Computed values

DD-PBE0 on HSE06 geometries run on 4H-SiC, vanadium-on-Si substitution complexed with a vacant C site, 4H polytype, charge +1, spin 1, on the hexagonal site of C and the hexagonal site of Si, about C3v symmetry, nucleus: Si with 4 C at 1.86 to 1.90 Å, 3.09 Å from the atom with the most spin, mean of 6 alike (remark: the isotropic part lacks core polarization) finished: isotropic ²⁹Si hyperfine coupling a = -12.6 MHz, axial ²⁹Si hyperfine coupling b (A∥ = a + 2b) = -0.63 MHz
DD-PBE0 on HSE06 geometries run on diamond cubic Si (Fd-3m), Ag on Si's site, charge +1, spin 1, about Cs symmetry, nucleus: Si with 4 Si at 2.35 to 2.38 Å, 6.75 Å from the atom with the most spin, mean of 2 alike (remark: the ground state is unsure; the isotropic part lacks core polarization) finished: isotropic ²⁹Si hyperfine coupling a = -5.66 MHz, axial ²⁹Si hyperfine coupling b (A∥ = a + 2b) = -1.52 MHz